Calculated properties

Cd2 F8 Na1 Sc1 (Cmmm, no. 65) by r2SCAN => nearest-neighbour Sc–F distance 2.01 Å, nearest-neighbour Na–F distance 2.17 Å, nearest-neighbour Cd–F distance 2.19 Å
Gd1 Sn3 (Pm$\bar{3}$m, no. 221) by r2SCAN => nearest-neighbour Gd–Sn distance 3.33 Å
SrPt4Tl (F-43m) by r2SCAN => closest Pt–Pt contact distance 2.72 Å, nearest-neighbour Pt–Tl distance 3.20 Å, nearest-neighbour Sr–Pt distance 3.21 Å
Na4Pm3TbS8 (R-3m) by r2SCAN => nearest-neighbour Tb–S distance 2.78 Å, nearest-neighbour Pm–S distance 2.82 Å, nearest-neighbour Na–S distance 2.93 Å
Hf2 Mg1 Ni9 (P4/mmm, no. 123) by r2SCAN => nearest-neighbour Mg–Ni distance 2.55 Å, closest Ni–Ni contact distance 2.55 Å, nearest-neighbour Hf–Ni distance 2.59 Å
CsAg2F6 (R-3) by r2SCAN => nearest-neighbour Ag–F distance 1.94 Å, nearest-neighbour Cs–F distance 3.12 Å
ordered Rb$_{0.5}$K$_{0.5}$ClF$_{4}$ (I$\bar{4}$, no. 82) by r2SCAN => nearest-neighbour Cl–F distance 1.82 Å, nearest-neighbour K–F distance 2.67 Å, nearest-neighbour Rb–F distance 2.91 Å
La3Ni4Ge2 (C2/m) by r2SCAN => nearest-neighbour Ni–Ge distance 2.37 Å, closest Ni–Ni contact distance 2.37 Å, nearest-neighbour La–Ni distance 3.11 Å